Computed values

GePb3 (No. 59) by rev-vdW-DF2 (remark: doubtful: it includes the strain energy of another functional's geometry) => formation energy 0.32 eV/atom
MoCu3 (No. 194) by mBEEF (remark: doubtful: it includes the strain energy of another functional's geometry) => formation energy 0.37 eV/atom
LuGeNO2 (No. 74) by SevenNet-l3i5+D3(BJ) (machine-learned potential) => formation energy -1.90 eV/atom
Ca3BeN2O (No. 123) by DFT (r2SCAN) => formation energy -1.73 eV/atom
MgCuSe2 (No. 187) by DFT-PBEsol => formation energy -0.55 eV/atom
Pb4GeS5 (No. 79) by DFT (r2SCAN) => formation energy -0.56 eV/atom
CoFeAl (I4mm) by RPA@PBEsol (remark: doubtful: it includes the strain energy of another functional's geometry) => formation energy -0.23 eV/atom
Au3AsSe4 (P-43m) by hybrid DFT (HSE06) => formation energy 0.08 eV/atom
VFeIr2 (No. 47) by DFT-PBEsol => formation energy -0.31 eV/atom
LuAsO3 (No. 160) by MACE-MPA-0 (machine-learned potential) => formation energy -2.62 eV/atom
Ca3Mg2Cu2As4 (No. 164) by DFT (r2SCAN) => formation energy -1.03 eV/atom
Ba3LaZn4 (No. 123) by PET-OMat-S (machine-learned potential) => formation energy -0.20 eV/atom
Cd3ZnS3Se (No. 160) by PET-OMat-S (machine-learned potential) => formation energy -0.48 eV/atom
CoNiRhSe4 (No. 8) by BEEF-vdW (remark: doubtful: it includes the strain energy of another functional's geometry) => formation energy -0.25 eV/atom
SrMg4O5 (No. 12) by DFT (r2SCAN) (remark: doubtful: it includes the strain energy of another functional's geometry) => formation energy -2.81 eV/atom
BaRuN3 (Pmc21) by TPSS (remark: doubtful: it includes the strain energy of another functional's geometry) => formation energy -0.18 eV/atom